First-principles data

We ran PBE on Ca₂ZrTiO₆ [P4mm] (remark: doubtful) and found that its orientationally averaged effective hole mass (harmonic average) is 1.603 m_0.
When GaAlN₂ [P3m1] is calculated with revPBE+D3(BJ), the orientationally averaged effective hole mass (harmonic average) is 0.645 m_0.
We ran PBEsol on InScN₂ [P3m1] and found that its orientationally averaged effective hole mass (harmonic average) is 0.517 m_0, its Voigt–Reuss–Hill shear modulus is 41.54 GPa, its E_Hill is 112.4 GPa, its elastic stiffness constant C11 is 225.4 GPa and its elastic stiffness constant C12 is 130.0 GPa.
We ran mBJ on Pb₂HfTiO₆ [I4/m] and found that its orientationally averaged effective hole mass (harmonic average) is 0.745 m_0.
When HfPtS₄ [P2/m] is calculated with PBE (remark: doubtful), the orientationally averaged effective hole mass (harmonic average) is 0.590 m_0.
When Al₆P₅As [P3m1] (at 1 GPa) is calculated with PBEsol+D3, the orientationally averaged effective hole mass (harmonic average) is 0.381 m_0.
We ran LAK on Hf2TiSiO8 [I-4m2] and found that its orientationally averaged effective hole mass (harmonic average) is 4.645 m_0.
We ran vdW-DF2 on WMo₂S₆ [Cm] (-1.5% biaxial strain in the (001) plane) and found that its orientationally averaged effective hole mass (harmonic average) is 0.807 m_0.
We ran r2SCAN+rVV10 on LaGaAl2O6 [R3] and found that its orientationally averaged effective hole mass (harmonic average) is 2.071 m_0.
We ran PBE on SnGe₃Si₂N₈ [Pm] (remark: doubtful) and found that its orientationally averaged effective hole mass (harmonic average) is 1.596 m_0.
We ran PBEsol on Li₂TaAsO₆ [R-3] and found that its orientationally averaged effective hole mass (harmonic average) is 2.214 m_0, its Voigt–Reuss–Hill shear modulus is 115.6 GPa, its E_Hill is 283.4 GPa, its elastic stiffness constant C11 is 311.2 GPa and its elastic stiffness constant C12 is 57.53 GPa.
We ran r2SCAN+D3(BJ) on PF₅ (phosphorus pentafluoride) [P6₃/mmc] (+4.5% shear strain between [1-100] and [0001]) (remark: doubtful) and found that its orientationally averaged effective hole mass (harmonic average) is 8.182 m_0.
When rocksalt magnesium oxide (+2% biaxial strain in the (001) plane) is calculated with PBE, the orientationally averaged effective hole mass (harmonic average) is 0.832 m_0, the strain energy per atom is 6.549 meV/atom and the mean in-plane stress σ∥ (positive = tensile) is 5.241 GPa.
We ran GLLB-SC on 4H-silicon carbide (+1% biaxial strain in the (0001) plane) and found that its orientationally averaged effective hole mass (harmonic average) is 0.596 m_0. Experimentally, unstrained SiC (4H, P63mc) has a hole mass of 1 m_e (density-of-states).
We ran PBEsol on CaSrTi₂O₆ [P4/mmm] (on the lattice of CaSrHf2O6) (remark: doubtful) and found that its orientationally averaged effective hole mass (harmonic average) is 1.266 m_0.
When Bi₂AlFeO₆ [R3] is calculated with PBE (remark: doubtful), the orientationally averaged effective hole mass (harmonic average) is 5.545 m_0.
When NaOH [Pbcm] (+1.5% biaxial strain in the (010) plane) is calculated with LDA (remark: doubtful: it relaxed to a cell whose proportions differ from the given one's by over 8%), the orientationally averaged effective hole mass (harmonic average) is 1.296 m_0 and the mean in-plane stress σ∥ (positive = tensile) is 1.205 GPa.
When Sn₃GeSi₂N₈ [Pm] (+1% biaxial strain in the (100) plane) is calculated with PBE (remark: doubtful), the orientationally averaged effective hole mass (harmonic average) is 2.098 m_0.
We ran PBE on Al5P4As [I-4] (-3% biaxial strain in the (001) plane) and found that its orientationally averaged effective hole mass (harmonic average) is 0.334 m_0.
When Ag2InGaO4 [C2/m] is calculated with PBEsol (remark: doubtful), the orientationally averaged effective hole mass (harmonic average) is 0.750 m_0.
We ran AM05 on Mg₄NPCl₂ [I-4m2] and found that its orientationally averaged effective hole mass (harmonic average) is 0.907 m_0.
We ran LDA on Hf₃SSe₅ [R3] (-0.5% biaxial strain in the (0001) plane) and found that its orientationally averaged effective hole mass (harmonic average) is 0.245 m_0.
When LiNbO3-type zinc metastannate is calculated with PBE (remark: doubtful), the orientationally averaged effective hole mass (harmonic average) is 2.640 m_0.
We ran r²SCAN on ScAlIn2O6 [R3] (+2.4% biaxial strain in the (10-10) plane, other dimensions held) (remark: doubtful) and found that its orientationally averaged effective hole mass (harmonic average) is 2.692 m_0.